Simulation summary

Calculations on TiSc$_4$N$_4$ (space group #87) with OFR2 (remark: doubtful: it includes the strain energy of another functional's geometry) yield a formation energy of -1.90 eV/atom. With DFT (LDA), we obtain for FeKO$_3$ (space group #166) (remark: doubtful: it includes the strain energy of another functional's geometry) a formation energy of -1.79 eV/atom.